Computed values

Within r2SCAN with spin–orbit coupling, C8H12Ag2N4O6S (C2/c) is found to have a valence-band spin-splitting energy of 0.00 meV, a valence-band spin-splitting constant of 0.00 eV Å, a spin splitting of the conduction band of 0.00 meV and a spin-splitting coefficient α for conduction electrons of 0.00 eV Å. calcite-type indium borate (R-3c, #167) was studied in r2SCAN with spin–orbit coupling, where its valence-band spin-splitting energy equals 0.00 meV, its valence-band spin-splitting constant equals 0.00 eV Å, its spin splitting of the conduction band equals 0.00 meV and its spin-splitting coefficient α for conduction electrons equals 0.00 eV Å. C13H15NO (P-1) was studied in r2SCAN with spin–orbit coupling, where its valence-band spin-splitting energy equals 0.00 meV, its valence-band spin-splitting constant equals 0.00 eV Å, its spin splitting of the conduction band equals 0.00 meV and its spin-splitting coefficient α for conduction electrons equals 0.00 eV Å. Within r2SCAN with spin–orbit coupling, NaCO2Cl (C2/m, #12) is found to have a valence-band spin-splitting energy of 0.00 meV, a valence-band spin-splitting constant of 0.00 eV Å, a spin splitting of the conduction band of 0.00 meV and a spin-splitting coefficient α for conduction electrons of 0.00 eV Å. LiSrLaS3 (Pnma, #62) was studied in r2SCAN with spin–orbit coupling, where its valence-band spin-splitting energy equals 0.00 meV, its valence-band spin-splitting constant equals 0.00 eV Å, its spin splitting of the conduction band equals 0.00 meV and its spin-splitting coefficient α for conduction electrons equals 0.00 eV Å. Within r2SCAN with spin–orbit coupling, C7H16AgN3O4 (P-1) is found to have a valence-band spin-splitting energy of 0.00 meV, a valence-band spin-splitting constant of 0.00 eV Å, a spin splitting of the conduction band of 0.00 meV and a spin-splitting coefficient α for conduction electrons of 0.00 eV Å. Within r2SCAN with spin–orbit coupling, BaB2S4 (Cc, #9) is found to have a valence-band spin-splitting energy of 1 meV and a spin splitting of the conduction band of 4 meV. Within r2SCAN with spin–orbit coupling, Zr2RuPdBi2 (I-42d, #122) is found to have a valence-band spin-splitting energy of 0.00 meV and a spin splitting of the conduction band of 4 meV. Within r2SCAN with spin–orbit coupling, Rb4Nb2Si8O23 (P-1, #2) is found to have a valence-band spin-splitting energy of 0.00 meV, a valence-band spin-splitting constant of 0.00 eV Å, a spin splitting of the conduction band of 0.00 meV and a spin-splitting coefficient α for conduction electrons of 0.00 eV Å. Within r2SCAN with spin–orbit coupling, C10H4Cl2N2S (P-1, #2) is found to have a valence-band spin-splitting energy of 0.00 meV, a valence-band spin-splitting constant of 0.00 eV Å, a spin splitting of the conduction band of 0.00 meV and a spin-splitting coefficient α for conduction electrons of 0.00 eV Å. PbLu2S4 (Pnma) was studied in r2SCAN with spin–orbit coupling, where its valence-band spin-splitting energy equals 0.00 meV, its valence-band spin-splitting constant equals 0.00 eV Å, its spin splitting of the conduction band equals 0.00 meV and its spin-splitting coefficient α for conduction electrons equals 0.00 eV Å. Within r2SCAN with spin–orbit coupling, Al2GeBr8 (C2/m) is found to have a valence-band spin-splitting energy of 0.00 meV, a valence-band spin-splitting constant of 0.00 eV Å, a spin splitting of the conduction band of 0.00 meV and a spin-splitting coefficient α for conduction electrons of 0.00 eV Å.